{"compound": "MgTaRu2", "space_group": "Fm-3m", "method": "DFT (r2SCAN)", "E_f [eV per atom]": -0.39}
{"compound": "Rb5LiSOTe", "space_group": "P4mm", "method": "SevenNet-l3i5 (machine-learned potential)", "E_f [eV per atom]": -1.05}
{"compound": "Co7Al", "space_group": "Fm-3m", "method": "optB88-vdW", "E_f [eV per atom]": -0.08}
{"compound": "GaAl5N6", "space_group": "P31m", "method": "DFT (r2SCAN)", "E_f [eV per atom]": -1.52}